Ni₅Ga₃ in Cmmm, no. 65, in the setting with a < b by r²SCAN (remark: not checked against measurements) => Ni s-orbital share of the PDOS at E_F 3 %, Ni p contribution to the projected density of states at the Fermi level 1 %, Ni d-orbital share of the PDOS at E_F 74 %, Ga s-orbital share of the PDOS at E_F 2 %, Ga p contribution to the projected density of states at the Fermi level 19 %
amorphous mixed oxide of indium, gallium and zinc in the atomic proportions 3:1:2, O atom (bonded to 2 In and 1 Ga; to 2 In, 1 Ga and 1 Zn without the defect; 2.55 Å from the defect) at an O vacancy holding two H (charge 0; as two H on metals; the missing O was bonded to 2 In, 1 Ga and 1 Zn; nearest metals In at 2.1 Å, In at 2.1 Å, Ga at 2.3 Å, Zn at 2.8 Å and Ga at 3.3 Å) by LAK on r2SCAN geometries (remark: such values missed their lab check; a learned potential made the glass; includes a lasting rearrangement of the glass) => ¹⁷O NMR quadrupolar coupling parameter C_Q -2.59 MHz
formation of cyclo[C(C)CHCHCHCH]* and O* from cyclo[C(CO)CHCHCHCH]* on the Rh(211) facet by optB88-vdW//rev-vdW-DF2 (remark: the same calculation in rev-vdW-DF2 missed its lab check) => activation energy (E_a) relative to the adsorbed reactant state 0.94 eV, E_TS relative to the gas-phase reactant -2.66 eV
w-AlN:Sc with Sc at 16.7% of cation sites, (0001) film, 0% biaxial strain, one Al₄₀Sc₈N₄₈ SQS by DFT-LDA (remark: not checked against measurements) => cell parameter a 3.163 Å, c-axis lattice parameter 4.952 Å
amorphous Si₂N₂O with one added Sb atom, charge state q = 0, lowest-energy site per supercell, averaged over supercells by HSE06 on r2SCAN geometries (remark: not checked against measurements; a learned potential made the glass; the guest binds to a flaw of the glass in some cells; the glass settled further in some cells) => solution energy relative to a free antimony atom 0.32 eV
parallel bilayer of WSi2N4 on MoSi2N4 in AbBcBbA CaAbAaC stacking, registry given bottom first, anions in caps, strained to a shared lattice constant a by optB86b-vdW (remark: not checked against measurements) => potential step (top vacuum minus bottom vacuum) -138.2 mV, interlayer shear frequency ω_S in the rigid-layer model 16.4 1/cm, layer-breathing mode (LBM) frequency for rigid layers 30.3 1/cm
the gas-phase reaction H2O + Si(NH2)(OSiH3)3 → NH3 + Si(OH)(OSiH3)3, second reactant: a molecular model of an amino group on oxide; surface modeled: silicon oxynitride by transition-state theory with Eckart tunneling on PBE0-D3(BJ)//ωB97X-D3(BJ) (remark: not checked against measurements) => log10 k at 100 °C (high-pressure limit, k in cm³ molecule⁻¹ s⁻¹) -27.6, log10 k at 200 °C (high-pressure limit, k in cm³ molecule⁻¹ s⁻¹) -25.0, log10 k at 300 °C (high-pressure limit, k in cm³ molecule⁻¹ s⁻¹) -23.2, log10 k at 400 °C (high-pressure limit, k in cm³ molecule⁻¹ s⁻¹) -22.0
N at the Σ5 CSL twist boundary on the (001) plane of fcc Cu, interstitial occupancy, solute areal density of 3.13×10¹⁴ cm⁻² by r2SCAN + Landauer transport (remark: this method missed its lab check on pure metals' clean boundaries; may not be converged) => segregation-induced change in GB specific resistance 0.449 fΩ m², areal resistance 0.607 fΩ m², mean electron reflectivity 40.2 %, Landauer conductance per unit area 0.6617 ×10¹⁵ S/m²
Mo₂N in I4₁/amd, no. 141, Ti diffusing by the vacancy mechanism, on the Mo sublattice, in a pair with one Mo vacancy by r²SCAN => Bader charge of Ti in the lowest-energy configuration 1.51 e, local magnetic moment on Ti in the most stable configuration 0.0 μB, relaxation volume in the lowest-energy state -2.1 Å³, shortest Ti–N interatomic distance in the most stable configuration 1.99 Å
pristine NiAl(110), C atom (bonded to 2 F, and to Ni of the surface) of intact adsorbed CF2, surface coverage 1.08 nm⁻² by r2SCAN ΔSCF on r2SCAN+rVV10 geometries (remark: its lab check passed, but had no case like this; at best metastable, as a reacted form is lower) => C 1s core-level binding energy relative to E_F (calibrated against one experimental peak) 287.13 eV
transition state of the gas-phase reaction CoCp(CO) + Si(NH2)4 → CoH(NHSi(NH2)3)Cp(CO), singlet path; second reactant: a molecular model of an amino group; surface modeled: silicon nitride by ωB97X-D3(BJ) => absolute value of the imaginary frequency 985 1/cm, Hirshfeld fragment charge (first reactant) 0.13 e
gaseous Mn(MeCp)(CO)2, name: dicarbonyl(methylcyclopentadienyl)manganese by r2SCAN-D4//ωB97X-D3(BJ) (remark: a ground state's spin is unsure) => singlet–triplet electronic energy gap (E_S − E_T) 0.14 eV